First-principles data

formula & space group & system & functional & remark & isotropic ²⁷Al hyperfine coupling a [MHz] & axial ²⁷Al hyperfine coupling b (A∥ = a + 2b) [MHz] \\
\hline
2H-AlN & - & Ca–Y defect pair (Ca$_\text{Al}$–Y$_\text{Al}$), charge +1, spin 1, about Cs symmetry, nucleus: Al with 4 N at 1.85 to 1.95 Å, 1.95 Å from the atom with the most spin, mean of 2 alike & PBEsol on HSE06 geometries & the isotropic part lacks core polarization & -7.45 & 0.33 \\
alpha-Al2O3 & R-3c & Ge on Al's site next to N on O's site, charge +1, spin 1/2, about C1 symmetry, nucleus: Al with 5 O at 1.86 to 1.98 Å and 1 N at 1.92 Å, 1.92 Å from the atom with the most spin & hybrid DFT (HSE06) & the isotropic part lacks core polarization & -21.2 & 1.16 \\